Calculated properties

PBE0-D3(BJ)/SMD//B3LYP-D4 gives the wet-etch step in which HBr in water breaks the Ga-As bond of the GaAs cluster model GaCl2(H2O)-AsH2 (3 further explicit waters, etchant at 1 mol/L, its parts already together, a path on which the metal first binds the new group) (remark: this method missed its lab check; includes the metal's uptake of water; the metal may hold too few waters) a Gibbs free energy of the first transition state (Ga–Br formation, Ga–O cleavage and H transfer) relative to the separated reactants at 25 °C of 37.8 kJ mol⁻¹, a G(first intermediate) − G(separated reactants) at 25 °C (intermediate with the bond intact and a new non-water group on the metal) of -16.0 kJ mol⁻¹ and a Gibbs free energy of the second transition state (H transfer) relative to the separated reactants at 25 °C of 23.8 kJ mol⁻¹.

r2SCAN-D4/SMD//B3LYP-D4 predicts that the aqueous cleavage of the Si-Si bond of SiF3-SiH3 (a cluster model of silicon) by F⁻ with NH4⁺ (3 further explicit waters, etchant at 1 mol/L, its parts already together, associative path) (remark: this method missed its lab check; no saddle was found, so a constrained structure stands in for it) has a Gibbs free energy of the first transition state (Si-F bond formation) relative to the separated reactants at 25 °C of 26.5 kJ mol⁻¹.

LC-ωPBE-D3(BJ)/SMD//B3LYP-D4 predicts that the aqueous cleavage of the Ge-Si bond of Ge(SiH3)(OH)F-SiH3 (a cluster model of SiGe) by water (3 further explicit waters, in pure water, associative path) (remark: this method missed its lab check; in ωB97M-V/SMD it lies below a neighboring minimum, so is no barrier from that side) has a Gibbs activation energy ΔG‡ of TS1 measured from the separate reactants (2 H transfers with formation of the Ge-O bond, 25 °C) of 57.5 kJ mol⁻¹ and a relative free energy of TS3 (2 H transfers, 25 °C, isolated reactants = 0) of 156.0 kJ mol⁻¹.

LC-ωPBE-D3(BJ)/SMD//B3LYP-D4 predicts that Si(CH3)(NH2)2–NHSiH3 + H2O (aqueous Si–N cleavage assisted by NH3, SiCN cluster model) (3 further explicit waters, etchant at 1 mol/L, associative path) (remark: this method missed its lab check; in ωB97M-V/SMD it lies below a neighboring minimum, so is no barrier from that side) has a ΔG at 25 °C from the separated reactants to the first transition state (Si–O bond formation with hydrogen transfer) of 74.1 kJ mol⁻¹, a Gibbs free energy of the second transition state (H transfer) relative to the separated reactants at 25 °C of 73.8 kJ mol⁻¹, a Gibbs free energy of TS3 (H transfer) relative to the separated reactants at 25 °C of 39.6 kJ mol⁻¹, a fourth transition-state free energy with respect to infinitely separated reactants (hydrogen transfer, 25 °C) of 34.7 kJ mol⁻¹ and a Gibbs energy change from the separated reactants to the fifth transition state (Si–N bond rupture) at 25 °C of 21.7 kJ mol⁻¹.

r2SCAN-D4/SMD//B3LYP-D4 gives the aqueous cleavage of the Si-N bond of Si(SiH3)2(NH2)-NHSiH3 (a cluster model of silicon-rich nitride) by HF2⁻ (3 further explicit waters, etchant at 1 mol/L, associative path) (remark: this method missed its lab check; in ωB97M-V/SMD it lies below a neighboring minimum, so is no barrier from that side) a Gibbs free energy of the first transition state (Si-F bond formation) relative to the separated reactants at 25 °C of 24.6 kJ mol⁻¹ and a Gibbs free energy of TS3 (H transfer) relative to the separated reactants at 25 °C of -3.2 kJ mol⁻¹.

LC-ωPBE-D3(BJ)/SMD//B3LYP-D4 predicts that the aqueous cleavage of the Ge-Ge bond of Ge(OGeH3)2(GeH3)-GeH3 (a cluster model of germanium under its native oxide) by water (3 further explicit waters, in pure water, associative path) (remark: this method missed its lab check; in ωB97M-V/SMD it lies below a neighboring minimum, so is no barrier from that side) has a Gibbs activation energy ΔG‡ of TS1 measured from the separate reactants (2 H transfers with formation of the Ge-O bond, 25 °C) of 99.8 kJ mol⁻¹ and a Gibbs free energy of TS3 (H transfer) relative to the separated reactants at 25 °C of 122.8 kJ mol⁻¹.

PBE0-D3(BJ)/SMD//B3LYP-D4 predicts that the hydrolytic cleavage of the Si-O bond in aqueous Si(CH3)2F-OSiH3 (a cluster representing a low-k OSG dielectric) (3 further explicit waters, in pure water, associative path) (remark: this method missed its lab check; no saddle was found, so a constrained structure stands in for it; in ωB97M-V/SMD it lies below a neighboring minimum, so is no barrier from that side) has a Gibbs free energy of the first transition state (Si-O bond formation) relative to the separated reactants at 25 °C of 88.8 kJ mol⁻¹.

LC-ωPBE-D3(BJ)/SMD//B3LYP-D4 predicts that the Si-N cleavage reaction in silicon nitride wet etching by aqueous HF2⁻ (model cluster SiF3-NHSiH3) (4 further explicit waters, etchant at 1 mol/L, associative path) (remark: this method missed its lab check; in ωB97M-V/SMD it lies below a neighboring minimum, so is no barrier from that side) has a ΔG at 25 °C from the separated reactants to the first transition state (Si–F bond formation with hydrogen transfer) of 27.3 kJ mol⁻¹, a Gibbs free energy of the second transition state (H transfer) relative to the separated reactants at 25 °C of -4.9 kJ mol⁻¹ and a Gibbs free energy of TS3 (Si-O bond formation) relative to the separated reactants at 25 °C of -10.2 kJ mol⁻¹.

ωB97M-V/C-PCM//B3LYP-D4 predicts that the aqueous cleavage of the Si-H bond of Si-H on the dimer of a nine-atom cage cut from Si(100) and capped with H (a cluster model of silicon) by HF2⁻ with NH4⁺ (3 further explicit waters, etchant at 1 mol/L, its parts already together, associative path) (remark: this method missed its lab check; the vibrations don't confirm a saddle) has a Gibbs activation energy ΔG‡ of TS1 measured from the separate reactants (2 H transfers with formation of the Si-F bond, 25 °C) of 94.0 kJ mol⁻¹.

ωB97M-V/C-PCM//B3LYP-D4 predicts that the wet-etch step in which aqueous F⁻ breaks the Si-Br bond of Si(SiH3)3-Br (a model cluster for silicon previously etched with a halogen) (6 further explicit waters, etchant at 1 mol/L, associative path) (remark: this method missed its lab check; no saddle was found, so a constrained structure stands in for it) has a Gibbs free energy of the first transition state (Si-F bond formation) relative to the separated reactants at 25 °C of 32.2 kJ mol⁻¹ and a G_rel(TS2) at 25 °C (Si–Br bond rupture, isolated reactants = 0) of -42.1 kJ mol⁻¹.

ωB97M-V/SMD//B3LYP-D4 gives the wet-etch step in which aqueous H3O⁺ breaks the Si-Cl bond of Si(SiH3)3-Cl (a model cluster for silicon previously etched with a halogen) by acid hydrolysis (4 further explicit waters, etchant at 1 mol/L, associative path) (remark: this method missed its lab check; in ωB97M-V/SMD it lies below a neighboring minimum, so is no barrier from that side; probably too high, as the hydronium must stay beside the bond) a Gibbs free energy of the first transition state (Si-O bond formation) relative to the separated reactants at 25 °C of 39.2 kJ mol⁻¹.

ωB97M-V/C-PCM//B3LYP-D4 predicts that the aqueous cleavage of the Ta-O bond of TaO(OH)2-OTaO(OH)2 (a cluster model of Ta2O5) by H3PO4 (3 further explicit waters, etchant at 1 mol/L, a path on which the metal first binds the new group) (remark: this method missed its lab check; includes the metal's uptake of water; the metal may hold too few waters; forms with a further bridge, which can be much lower, were left out) has a Gibbs free energy of the first transition state (Ta-O bond formation) relative to the separated reactants at 25 °C of -108.5 kJ mol⁻¹, a G(first intermediate) − G(separated reactants) at 25 °C (intermediate with the bond intact and a new non-water group on the metal) of -174.8 kJ mol⁻¹, a Gibbs free energy of the second transition state (H transfer) relative to the separated reactants at 25 °C of -133.7 kJ mol⁻¹ and a ΔG(separated reactants → Ta-O cleavage TS3) at 25 °C of -96.1 kJ mol⁻¹.

ωB97M-V/C-PCM//B3LYP-D4 predicts that Si–O bond scission in SiF3-OSiH3, a molecular model of SiO2, via acidic hydrolysis with H3O⁺ in water (no further explicit waters, etchant at 1 mol/L, associative path) (remark: this method missed its lab check; with so few waters the separated reactants lie too high, so the etchant seems too reactive) has a ΔG at 25 °C from the separated reactants to the first transition state (Si–O bond formation with hydrogen transfer) of 91.8 kJ mol⁻¹, a Gibbs free energy change for forming the intermediate adduct from the separated reactants at 25 °C of 55.4 kJ mol⁻¹, a relative Gibbs energy of TS2 (Si-O cleavage and H transfer, 25 °C, separated reactants = 0) of 99.5 kJ mol⁻¹ and a Gibbs free energy of the product complex relative to the separated reactants at 25 °C of 40.0 kJ mol⁻¹.

r2SCAN-D4/SMD//B3LYP-D4 predicts that neutral aqueous hydrolysis of Si(OH)3–OSi(OH)3 (a cluster mimicking SiO2) at the Si–O bond (6 further explicit waters, in pure water, associative path) (remark: this method missed its lab check; in ωB97M-V/SMD it lies below a neighboring minimum, so is no barrier from that side) has a Gibbs free energy of the first transition state (Si-O bond formation) relative to the separated reactants at 25 °C of 32.6 kJ mol⁻¹, a Gibbs free energy of the second transition state (H transfer) relative to the separated reactants at 25 °C of 44.7 kJ mol⁻¹, a Gibbs free energy of TS3 (H transfer) relative to the separated reactants at 25 °C of 48.3 kJ mol⁻¹ and a Gibbs free energy of the fourth transition state (Si-O bond cleavage) relative to the separated reactants at 25 °C of 52.9 kJ mol⁻¹.

LC-ωPBE-D3(BJ)/SMD//B3LYP-D4 gives the aqueous cleavage of the Si-O bond of SiH2(GeH3)-OH (a cluster model of SiGe) by water (helped by H3PO4) (3 further explicit waters, etchant at 1 mol/L, associative path) (remark: this method missed its lab check; in ωB97M-V/SMD it lies below a neighboring minimum, so is no barrier from that side) a ΔG at 25 °C from the separated reactants to the first transition state (Si–O bond formation with hydrogen transfer) of 43.5 kJ mol⁻¹ and a relative Gibbs energy of TS2 (Si-O cleavage and H transfer, 25 °C, separated reactants = 0) of 49.2 kJ mol⁻¹.

r2SCAN-D4/SMD//B3LYP-D4 predicts that the cleavage of the Si–O bond by aqueous HF2⁻ in the SiH2(GeH3)-OH cluster model of SiGe (3 further explicit waters, etchant at 1 mol/L, associative path) (remark: this method missed its lab check; no saddle was found, so a constrained structure stands in for it) has a Gibbs free energy of the first transition state (Si-F bond formation) relative to the separated reactants at 25 °C of 47.3 kJ mol⁻¹ and a ΔG(separated reactants → Si-O cleavage TS3) at 25 °C of 32.1 kJ mol⁻¹.

LC-ωPBE-D3(BJ)/SMD//B3LYP-D4 gives the aqueous oxidation of the Si-P bond of SiH2(OH)-PH2 (a cluster model of phosphorus-doped silicon) by peracetic acid with HF (3 further explicit waters, etchant at 1 mol/L, its parts already together, multistep oxidation) (remark: this method missed its lab check; in ωB97M-V/SMD it lies below a neighboring minimum, so is no barrier from that side) a ΔG at 25 °C from the separated reactants to the first transition state (Si–O bond formation with hydrogen transfer) of 51.1 kJ mol⁻¹.

ωB97M-V/SMD//B3LYP-D4 predicts that Si–Si bond cleavage in the silicon cluster model SiH3-SiH3 by NH2O⁻ in aqueous solution (3 further explicit waters, etchant at 1 mol/L, associative path) (remark: this method missed its lab check; no saddle was found, so a constrained structure stands in for it) has a Gibbs free energy of the first transition state (Si-O bond formation) relative to the separated reactants at 25 °C of 22.4 kJ mol⁻¹.

PBE0-D3(BJ)/SMD//B3LYP-D4 gives the aqueous cleavage of the Si-Si bond of SiH2F-SiH3 (a cluster model of silicon) by NH2O⁻ (3 further explicit waters, etchant at 1 mol/L, associative path) (remark: this method missed its lab check; no saddle was found, so a constrained structure stands in for it) a Gibbs free energy of the first transition state (Si-O bond formation) relative to the separated reactants at 25 °C of 30.3 kJ mol⁻¹.

ωB97M-V/SMD//B3LYP-D4 gives HCl-induced cleavage of the Sn-O bond in the Sn(OH)3-OZn(OH)(H2O)2 cluster model of an In, Ga, Zn or Sn oxide (e.g. IGZO or ITO), in aqueous solution (3 further explicit waters, etchant at 1 mol/L, its parts already together, a path on which the metal first binds the new group) (remark: this method missed its lab check; includes the metal's uptake of water; the metal may hold too few waters; forms with a further bridge, which can be much lower, were left out) a Gibbs free energy of the first transition state (Sn-Cl bond formation) relative to the separated reactants at 25 °C of -126.2 kJ mol⁻¹ and a Gibbs free energy of the product complex relative to the separated reactants at 25 °C of -131.8 kJ mol⁻¹.

PBE0-D3(BJ)/SMD//B3LYP-D4 predicts that the aqueous oxidation of the Si-Si bond of Si(SiH3)F2-SiH3 (a cluster model of silicon) by H2O2 (2 further explicit waters, etchant at 1 mol/L, multistep oxidation) (remark: this method missed its lab check; in ωB97M-V/SMD it lies below a neighboring minimum, so is no barrier from that side) has a ΔG at 25 °C from the separated reactants to the first transition state (Si–O bond formation with hydrogen transfer) of 37.4 kJ mol⁻¹.

r2SCAN-D4/SMD//B3LYP-D4 gives Si–O bond cleavage in SiF3-OSiH3 (a cluster model of SiO2) by F⁻ in aqueous solution (6 further explicit waters, etchant at 1 mol/L, associative path) (remark: this method missed its lab check; no saddle was found, so a constrained structure stands in for it) a Gibbs free energy of the first transition state (Si-F bond formation) relative to the separated reactants at 25 °C of 15.7 kJ mol⁻¹.

LC-ωPBE-D3(BJ)/SMD//B3LYP-D4 predicts that the aqueous cleavage of the In-N bond of In(OH)2(H2O)-NHIn(OH)2(H2O) (a cluster model of InN) by H3PO4 (3 further explicit waters, etchant at 1 mol/L, a path on which the metal first binds the new group) (remark: this method missed its lab check; includes the metal's uptake of water; the metal may hold too few waters; forms with a further bridge, which can be much lower, were left out) has a Gibbs free energy of the first transition state (In-O bond formation) relative to the separated reactants at 25 °C of -66.3 kJ mol⁻¹, a ΔG of the intermediate vs. separated reactants (bond intact, new ligand other than H2O on the metal, 25 °C) of -110.4 kJ mol⁻¹, a relative Gibbs energy of TS2 (In-N cleavage and H transfer, 25 °C, separated reactants = 0) of -30.0 kJ mol⁻¹ and a Gibbs free energy of the product complex relative to the separated reactants at 25 °C of -121.4 kJ mol⁻¹.

DLPNO-CCSD(T)/CBS//B3LYP-D4 plus ωB97M-V/SMD solvation gives the aqueous cleavage of the Si-C bond of SiF3-C≡CH (a cluster model of a low-k film, as made or after a plasma) by water (3 further explicit waters, in pure water, associative path) (remark: this method missed its lab check; no saddle was found, so a constrained structure stands in for it; in ωB97M-V/SMD it lies below a neighboring minimum, so is no barrier from that side) a Gibbs free energy of the first transition state (Si-O bond formation) relative to the separated reactants at 25 °C of 20.6 kJ mol⁻¹.